According to r²SCAN+D3(BJ)-ATM, the ordered In₀.₅Ga₀.₅F₃(11-20) surface in R-3, rhombohedral (slab thickness = 5.2 Å) has an ionisation energy of 10.2 eV.

According to DFT (r2SCAN), the gadolinium monosilicide(010) surface in Pnma, orthorhombic (slab thickness = 5.8 Å) has a specific surface energy of 1.2 J/m².

According to MS1, the CuGe₂P₃(100) surface in Imm2, orthorhombic (slab thickness = 7.6 Å) has an electron affinity of 5.0 eV.

According to MACE-MPA-0 (machine-learned potential), the (110) surface of RuCuAl2 in Fm-3m (10.5 Å film) has a specific surface energy of 1.4 J/m².

According to HISS, the ZrCuGa(11-20) surface in P-6m2, hexagonal (slab thickness = 4.1 Å) has an E_vac − EF of 4.1 eV.

According to DFT (r2SCAN), Ta_Mo (site 3 of 3) in a sheet of ordered W₀.₄Mo₀.₆Se₂ (16.7% Ta substitution) has an E_vac − EF of 5.5 eV.

At the DFT-PBEsol level, the (11-20) surface of Mn4GaC2As in P-6m2 (5.8 Å film) shows a mean NN distance of 2.034 Å, a film thickness measured between the outermost atomic centers of 5.230 Å and a min. internuclear distance of 1.857 Å.

According to HSE12+SOC, Al₂AsBi in I-42d, tetragonal has a calculated min. direct gap of 1.256 eV.

At the r²SCAN+rVV10 level, the (110) surface of Zr2TaRh in P4/mmm (9.3 Å film) shows a specific surface energy of 2.2 J/m².

At the DFT-PBEsol level, MgCd2ZnS4 in R3m (remark: without LO-TO splitting) shows a highest Γ-point phonon frequency of 371 cm⁻¹.

At the hybrid DFT (HSE06) level, the La₃Rh₂PtSn₃(10-10) surface in P-62m, hexagonal (slab thickness = 19.4 Å) shows a calculated band gap of 0.0 eV.

At the HSEsol+SOC level, the potassium dithiomolybdate(001) surface in C2/c, monoclinic (slab thickness = 4.1 Å) shows an ionisation energy of 6.3 eV.

At the hybrid DFT (HSE06) level, N substituting for S (site 7 of 7) in MgZn6S7 in R3m (1 in 21) (remark: doubtful: it includes the strain energy of another functional's geometry) shows a substitution energy of 3.9 eV.

At the B3LYP level, Te_Hg[0] in Hg₂NiTeO₆ in R-3, rhombohedral (40 atoms/cell) (remark: not the ground state; doubtful) shows a calculated max. energy gap near EF of 1.508 eV.

According to HSE12, a slab cut parallel to the (100) plane of CaPdBi (thickness ≈ 11 Å, indices referred to the ordered cell, Sb substituted for the outermost Bi) has a density of electronic states g(E) within roughly 0.2 eV on either side of the Fermi level of 0.218 states/eV per atom.

According to DFT (LDA), Co_Si (site 1 of 3) in open-framework silicon (Si24) in Cmcm, orthorhombic (substituted fraction x = 1/60) has a net magnetic moment of the simulation cell (spin only) of 0.991 Bohr magnetons and a maximum site-projected spin moment of 0.597 Bohr magnetons.

At the DFT (r2SCAN) level, Cd₅InHg₂Zn₄S₁₂ in P3m1, trigonal (widely separated impurity pair) (remark: doubtful: the reference from which the result counts may be unsound) shows a pair binding energy (negative = bound) of 0.039 eV.

At the HISS level, a freestanding sheet of Bi₂Sb₄S₃Te₆ in Cm, monoclinic (number of layers: 2) (remark: doubtful) shows an ionisation energy of 5.4 eV.

According to DFT-PBEsol, Va_Pd[0] in YPdAuIn in F-43m, cubic (32-atom host supercell, chemical potentials taken from the elemental phases) has a formation enthalpy of 1.0 eV.

At the optPBE-vdW level, Te substituting for Br in Ba2HgO2Br2 in C2/m (1 in 8) shows a calculated max. energy gap near EF of 2.084 eV and a calculated E_gap (HOMO-LUMO) of 0.249 eV.

At the rev-vdW-DF2 level, Co_Rh (site 2 of 2) in Ru₃Rh in P-6m2, hexagonal (16.7% Co substitution) (remark: doubtful) shows a net magnetic moment of the simulation cell (spin only) of 1.114 Bohr magnetons.

At the SOGGA level, Va_Pd[0] (next to 2 Co, 6 Ni and 4 Pd) in Co₂Pd₃Ni₃ in Cm, monoclinic (24 atoms/cell) shows a density of electronic states g(E) within roughly 0.4 eV on either side of the Fermi level of 1.313 states/eV per atom, a spin polarization around the Fermi energy of -65.41 %, a net magnetic moment of the simulation cell (spin only) of 19.73 Bohr magnetons and a maximum site-projected spin moment of 1.904 Bohr magnetons.

At the hybrid DFT (HSE06) level, a neutral S vacancy in PdSnS in P213 (24-atom cell, from the pure elements) (remark: doubtful: it includes the strain energy of another functional's geometry) shows a formation enthalpy of 1.8 eV.

According to SevenNet-l3i5 (machine-learned potential), Ba2AlBiO6 in Fm-3m has a longitudinal sound speed in the polycrystalline material of 5.739 km/s, a shear sound speed (polycrystalline) of 3.405 km/s and a Debye temperature from elastic wave velocities of 465.3 K.

According to DFT-PBEsol, a neutral Ti vacancy (15-fold site) in Ti10CuSb5 in C2 (32-atom cell) has a density of electronic states g(E) within roughly 0.4 eV on either side of the Fermi level of 1.003 states/eV per atom.

According to SevenNet-0 (machine-learned potential), Co substituting for Ni (4-fold site) in Sr2IrNi3Sn4 in P-4m2 (1 in 12) has a substitution energy of 0.6 eV.

According to hybrid DFT (HSE06), MoRu2 in P3m1 has a density of electronic states g(E) within roughly 0.4 eV on either side of the Fermi level of 0.699 states/eV per atom.

According to DFT (r2SCAN), the AcHO₂(100) surface in P2₁/m, monoclinic (slab thickness = 8.7 Å) has an electron affinity of 1.2 eV.

At the rMGGAC level, ordered Rb₀.₅Cs₀.₅Au₂As₀.₅P₀.₅ in F222, orthorhombic shows a median optical transition energy of 3.100 eV.

According to SevenNet-l3i5+D3(BJ) (machine-learned potential), Cs₃IrH₆ in Fm-3m, cubic has a bulk modulus K of 31 GPa.

According to DFT (r2SCAN), Pt₈ZnIn₅Ga₂ in Amm2, orthorhombic has an E_f of -0.5 eV per atom.

At the hybrid DFT (HSE06) level, FePd₂Pt₂ in Cm, monoclinic shows a mean atomic volume of 15 Å3/atom.